First-principles data

Q: What does Boltzmann equation in PET-OMat, on a structure that the potential relaxed and DFT didn't give for rhombohedral Mg4VO5 [No. 166] (temperature: 300)?
A: The average κL at 300 K (MLIP, BTE) is 19.36 W/(m K), the lattice thermal conductivity (LTC) along the highest-LTC direction, MLFF-based BTE, 300 K is 21.61 W/(m K), the lowest directional lattice thermal conductivity at 300 K from the Boltzmann transport equation with a machine-learning interatomic potential is 14.86 W/(m K), the anisotropy factor κ_lat(max)/κ_lat(min) at T = 300 K from the BTE with MLIP force constants is 1.45, the isotopically pure mean κL at 300 K (MLIP, BTE) is 20.96 W/(m K) and the mode-averaged relative phonon linewidth ⟨Γ/ω⟩ (MLFF + BTE, 300 K) is 0.90 %.

Q: What does Boltzmann equation in PET-MAD, on a structure that the potential relaxed and DFT didn't give for hexagonal Zn2Mo3O8 [No. 186] (temperature: 300)?
A: The average κL at 300 K (MLIP, BTE) is 9.22 W/(m K), the lattice thermal conductivity (LTC) along the highest-LTC direction, MLFF-based BTE, 300 K is 10.76 W/(m K), the lowest directional lattice thermal conductivity at 300 K from the Boltzmann transport equation with a machine-learning interatomic potential is 6.13 W/(m K), the anisotropy factor κ_lat(max)/κ_lat(min) at T = 300 K from the BTE with MLIP force constants is 1.76, the isotopically pure mean κL at 300 K (MLIP, BTE) is 9.44 W/(m K) and the mode-averaged relative phonon linewidth ⟨Γ/ω⟩ (MLFF + BTE, 300 K) is 1.44 %.

Task: estimate the Boltzmann equation in PET-MAD, on a structure that the potential relaxed and DFT didn't result for monoclinic KCaVO4 [No. 14] (temperature: 300).
Answer: average κL at 300 K (MLIP, BTE) 1.00 W/(m K), lattice thermal conductivity (LTC) along the highest-LTC direction, MLFF-based BTE, 300 K 1.29 W/(m K), lowest directional lattice thermal conductivity at 300 K from the Boltzmann transport equation with a machine-learning interatomic potential 0.77 W/(m K), anisotropy factor κ_lat(max)/κ_lat(min) at T = 300 K from the BTE with MLIP force constants 1.67, isotopically pure mean κL at 300 K (MLIP, BTE) 1.00 W/(m K) and mode-averaged relative phonon linewidth ⟨Γ/ω⟩ (MLFF + BTE, 300 K) 6.14 %

Q: What does Boltzmann equation in PET-MAD, on a structure that the potential relaxed and DFT didn't give for rhombohedral ScGe2SbTe6 [No. 146] (temperature: 300)?
A: The average κL at 300 K (MLIP, BTE) is 3.18 W/(m K), the lattice thermal conductivity (LTC) along the highest-LTC direction, MLFF-based BTE, 300 K is 4.44 W/(m K), the lowest directional lattice thermal conductivity at 300 K from the Boltzmann transport equation with a machine-learning interatomic potential is 0.66 W/(m K), the anisotropy factor κ_lat(max)/κ_lat(min) at T = 300 K from the BTE with MLIP force constants is 6.77, the isotopically pure mean κL at 300 K (MLIP, BTE) is 3.23 W/(m K) and the mode-averaged relative phonon linewidth ⟨Γ/ω⟩ (MLFF + BTE, 300 K) is 1.30 %.